Simulation summary

ZrGeO4(010) surface (P21/c, #14), 9.3 Å thick film by WC (remark: doubtful: it includes the strain energy of another functional's geometry) → surface formation energy 1.10 J/m²
BaSrMgAs2(100) surface (Cmc21, #36), 6.8 Å thick film by DFT-HSE06 → surface formation energy 0.89 J/m²